Q: What does HSE06 give for O-site Cl in BaSi2O5 (barium disilicate) in C2/c (site 8f at 0.23 0.01 0.91)?
A: The (-/+) charge transition level above the VBM is 4.82 eV and the (-/+) charge transition level below the CBM is 1.75 eV.